When Ni(dmap) adsorbed on Al/Ni-terminated NiAl(110) precovered with 5.3 Al(CH3) per nm² (0.94 nm² cell, dmap: 1-dimethylamino-2-propoxide) is calculated with rev-vdW-DF2, the r(Ni–N) within the adsorbate is 2.06 Å and the longest C–N bond in the adsorbed species is 1.48 Å.